Compound  Space group  System  Theory  Remark  Result
B2 CoTi  -  -  LDA  doubtful  average DOS within approximately ±0.2 eV of the Fermi level 1.300 states/eV per atom; mean carrier speed at the Fermi energy 3.388 10⁵ m/s
CNZr3  R3c  -  PET-OMAD-S (machine-learned potential)  -  lowest optical phonon frequency at Γ (imaginary shown as negative) 135.9 cm^-1
SSe7Zr4  -  two-dimensional structure, +1.5% biaxial strain in its plane  r²SCAN  -  E_vac − E_CBM 5.09 eV
BBaF10P  P-62m  -  GGA-PBEsol  doubtful  reciprocal of the direction-averaged inverse hole effective mass 8.422 m_e
Ge2Si3Sn  P3m1  +1.5% uniaxial strain along [1-100]  GGA-PBE  -  strain energy 1.589 meV atom⁻¹; uniaxial stress σ (positive in tension) 1.552 GPa
Cu2GaInO4  P-3m1  -  GW (G0W0 from PBE)  -  calculated band gap Eg 1.59 eV
CdGeO2  P4/nmm  -  rev-vdW-DF2  -  calculated band gap Eg 1.32 eV
Al8Fe4Lu  I4/mmm  at 4 GPa  TPSS  -  magnetic moment 0.38 Bohr magnetons per atom